DFT results

According to PET-OMat-S (machine-learned potential), Ga₅CuFeBa (No. 12) has a G_VRH of 34.10 GPa, a Young's modulus (Voigt–Reuss–Hill average) of 85.17 GPa, a largest normal-mode wavenumber at the simulation cell's Brillouin-zone center of 290.1 cm^-1, a BaFe₂Ga₅–BaCu₂Ga₅ mixing energy (Immm endmembers as reference) of -3.268 meV atom⁻¹, a Poisson's ratio (Hill) of 0.249 and a v_L (polycrystal) of 3.957 km s⁻¹.

At the PET-OMat-S (machine-learned potential) level, Al₄Ir₂Cu (No. 123) shows a G_VRH of 62.73 GPa, a Young's modulus (Voigt–Reuss–Hill average) of 164.2 GPa, an elastic tensor component C11 of 231.8 GPa, an elastic tensor component C12 of 97.13 GPa, an elastic tensor component C13 of 122.2 GPa and an elastic tensor component C33 of 156.8 GPa.

At the PET-OMat-S (machine-learned potential) level, SrGeN₂ (No. 122) shows a G_VRH of 48.64 GPa, a Young's modulus (Voigt–Reuss–Hill average) of 126.0 GPa, an elastic tensor component C11 of 240.4 GPa, an elastic tensor component C12 of 62.85 GPa, an elastic tensor component C13 of 78.17 GPa and an elastic tensor component C33 of 95.66 GPa.

At the DFT (PBEsol) level, ZnCd₂S₂Te (No. 156) shows a G_VRH of 19.58 GPa, a Young's modulus (Voigt–Reuss–Hill average) of 52.70 GPa, an elastic tensor component C11 of 85.90 GPa and an elastic tensor component C12 of 46.43 GPa.

At the PET-MAD-S 1.6 (machine-learned potential) level, SnInAg (No. 216) shows a G_VRH of 11.19 GPa, a Young's modulus (Voigt–Reuss–Hill average) of 31.61 GPa, an elastic tensor component C11 of 76.57 GPa, an elastic tensor component C12 of 52.39 GPa, an elastic tensor component C44 of 10.62 GPa and a Poisson's ratio (Hill) of 0.413.

At the MACE-MPA-0 (machine-learned potential) level, In₂AlSc₂Y₃N₈ (No. 10) shows a G_VRH of 104.8 GPa, a Young's modulus (Voigt–Reuss–Hill average) of 260.6 GPa, a Poisson's ratio (Hill) of 0.243, a v_L (polycrystal) of 7.219 km s⁻¹, a polycrystalline shear wave velocity of 4.207 km s⁻¹ and a θ_D from elastic constants of 595.4 K.

At the DFT (PBEsol) level, BaScAuTe3 (Cmcm) shows a G_VRH of 19.97 GPa, a Young's modulus (Voigt–Reuss–Hill average) of 52.03 GPa, a Poisson's ratio (Hill) of 0.303, a v_L (polycrystal) of 3.119 km s⁻¹, a polycrystalline shear wave velocity of 1.659 km s⁻¹ and a θ_D from elastic constants of 179.5 K.

At the PET-OMat-S (machine-learned potential) level, IrCo2Ni2Al5 (P4mm) shows a G_VRH of 84.98 GPa, a Young's modulus (Voigt–Reuss–Hill average) of 219.3 GPa, an elastic tensor component C11 of 243.8 GPa, an elastic tensor component C12 of 136.6 GPa, an elastic tensor component C13 of 144.2 GPa and an elastic tensor component C33 of 230.3 GPa.

According to PET-OMat-S (machine-learned potential), Al₂NiW (No. 225) has a G_VRH of 40.30 GPa, a Young's modulus (Voigt–Reuss–Hill average) of 111.7 GPa, an elastic tensor component C11 of 195.8 GPa, an elastic tensor component C12 of 148.4 GPa, an elastic tensor component C44 of 57.44 GPa and a Poisson's ratio (Hill) of 0.387.

At the DFT (PBEsol) level, Zn₃Hg₂Se₂Te₃ (No. 160) shows a G_VRH of 19.67 GPa, a Young's modulus (Voigt–Reuss–Hill average) of 52.25 GPa, an elastic tensor component C11 of 81.27 GPa, an elastic tensor component C12 of 36.92 GPa, an elastic tensor component C13 of 32.57 GPa and an elastic tensor component C33 of 89.50 GPa.

According to EAM (force field), Cu₂PdPt₈ (No. 12) has a G_VRH of 70.17 GPa, a Young's modulus (Voigt–Reuss–Hill average) of 193.5 GPa, a Poisson's ratio (Hill) of 0.379, a v_L (polycrystal) of 4.346 km s⁻¹, a polycrystalline shear wave velocity of 1.919 km s⁻¹ and a θ_D from elastic constants of 266.2 K.

According to MACE-MPA-0 (machine-learned potential), In₄Al₂N₄SbP (No. 8) has a G_VRH of 31.46 GPa, a Young's modulus (Voigt–Reuss–Hill average) of 84.92 GPa, a largest normal-mode wavenumber at the simulation cell's Brillouin-zone center of 649.8 cm^-1, an AlIn₂N₂P–AlIn₂N₂Sb mixing energy (Imm2 endmembers as reference) of 22.91 meV atom⁻¹, a Poisson's ratio (Hill) of 0.349 and a v_L (polycrystal) of 4.945 km s⁻¹.

At the DFT (PBEsol) level, Cd3Al2GaBi3Te3 (Cm) shows a G_VRH of 18.20 GPa, a Young's modulus (Voigt–Reuss–Hill average) of 47.63 GPa, a largest normal-mode wavenumber at the simulation cell's Brillouin-zone center of 290.6 cm^-1, a CdAlBiTe–CdGaBiTe mixing energy (R3m endmembers as reference) of 1.121 meV atom⁻¹, a Poisson's ratio (Hill) of 0.309 and a v_L (polycrystal) of 3.263 km s⁻¹.

According to MACE-MPA-0+D3(BJ) (machine-learned potential), Sb₂SSeTe (No. 12) has a G_VRH of 13.44 GPa, a Young's modulus (Voigt–Reuss–Hill average) of 34.75 GPa and a Poisson's ratio (Hill) of 0.293.

In the lab, KCl (Fm-3m) shows a shear modulus of 9.9 GPa (single crystal, geometric mean [C44(C11-C12)/2]^1/2 from single-crystal stiffnesses), a Young's modulus of 24 GPa (single crystal, 298 K, forged), a C11 of 40.78 GPa (NaCl structure, single crystal, 298 K, adiabatic, ultrasonic), a C12 of 6.9 GPa (sylvite, single crystal, 298 K), a C44 of 6.3 GPa (cubic, single crystal) and a Poisson's ratio of 0.27 (sylvite, isotropic polycrystal average). According to r2SCAN meta-GGA, B1 KCl has a G_VRH of 10.40 GPa, a Young's modulus (Voigt–Reuss–Hill average) of 26.42 GPa, an elastic tensor component C11 of 45.92 GPa, an elastic tensor component C12 of 5.77 GPa, an elastic tensor component C44 of 6.48 GPa and a Poisson's ratio (Hill) of 0.270.

At the MACE-MPA-0 (machine-learned potential) level, BaSrNiMoO6 (F-43m) shows a G_VRH of 69.28 GPa, a Young's modulus (Voigt–Reuss–Hill average) of 176.4 GPa, a largest normal-mode wavenumber at the simulation cell's Brillouin-zone center of 776.2 cm^-1, a Poisson's ratio (Hill) of 0.273, a v_L (polycrystal) of 6.094 km s⁻¹ and a polycrystalline shear wave velocity of 3.405 km s⁻¹.

According to PET-OMat-S (machine-learned potential), Ta5Mo2 (C2/m) has a G_VRH of 57.27 GPa, a Young's modulus (Voigt–Reuss–Hill average) of 157.1 GPa, a Poisson's ratio (Hill) of 0.372, a v_L (polycrystal) of 4.341 km s⁻¹, a polycrystalline shear wave velocity of 1.961 km s⁻¹ and a θ_D from elastic constants of 253.7 K.

At the PET-OMAD-S (machine-learned potential) level, Mg3ZnW4O16 (C2) shows a G_VRH of 58.93 GPa, a Young's modulus (Voigt–Reuss–Hill average) of 155.5 GPa, a largest normal-mode wavenumber at the simulation cell's Brillouin-zone center of 892.9 cm^-1, a ZnWO₄–MgWO₄ mixing energy (P2/c endmembers as reference) of -0.216 meV atom⁻¹, a Poisson's ratio (Hill) of 0.319 and a v_L (polycrystal) of 5.580 km s⁻¹.

According to PET-OMAD-S (machine-learned potential), Y3AsS2 (P-3m1) has a G_VRH of 45.34 GPa, a Young's modulus (Voigt–Reuss–Hill average) of 116.4 GPa, an elastic tensor component C11 of 149.4 GPa, an elastic tensor component C12 of 48.46 GPa, an elastic tensor component C13 of 71.80 GPa and an elastic tensor component C33 of 122.7 GPa.

At the DFT (PBEsol) level, Zn₂SrF₆ (No. 162) shows a G_VRH of 25.76 GPa, a Young's modulus (Voigt–Reuss–Hill average) of 69.12 GPa, an elastic tensor component C11 of 113.1 GPa, an elastic tensor component C12 of 63.85 GPa and an elastic tensor component C13 of 57.00 GPa.

According to PET-OMat-S (machine-learned potential), PdCoLa₂C (No. 123) has a G_VRH of 30.89 GPa, a Young's modulus (Voigt–Reuss–Hill average) of 83.37 GPa, an elastic tensor component C11 of 156.8 GPa, an elastic tensor component C12 of 55.53 GPa, an elastic tensor component C13 of 38.32 GPa and an elastic tensor component C33 of 266.5 GPa.

At the SevenNet-0 (machine-learned potential) level, FeMo₂CrTa₂ (No. 12) shows a G_VRH of 46.23 GPa, a Young's modulus (Voigt–Reuss–Hill average) of 129.0 GPa, a largest normal-mode wavenumber at the simulation cell's Brillouin-zone center of 280.6 cm^-1, a Ta₂Cr₃Fe–Ta₂Mo₃Fe mixing energy (R3̄m endmembers as reference) of 19.14 meV atom⁻¹, a Poisson's ratio (Hill) of 0.395 and a v_L (polycrystal) of 4.712 km s⁻¹.

At the PET-MAD-S 1.6 (machine-learned potential) level, Ti₄Hf₄C₅ (No. 160) shows a G_VRH of 120.5 GPa, a Young's modulus (Voigt–Reuss–Hill average) of 284.0 GPa, an elastic tensor component C11 of 336.5 GPa, an elastic tensor component C12 of 69.16 GPa, an elastic tensor component C13 of 56.40 GPa and an elastic tensor component C33 of 292.4 GPa.

According to MACE-MPA-0 (machine-learned potential), Co₂NiGe₂ (No. 187) (remark: not the ground state) has a G_VRH of 64.15 GPa, a Young's modulus (Voigt–Reuss–Hill average) of 171.3 GPa, an elastic tensor component C11 of 262.0 GPa, an elastic tensor component C12 of 152.4 GPa, an elastic tensor component C13 of 109.2 GPa and an elastic tensor component C33 of 296.3 GPa.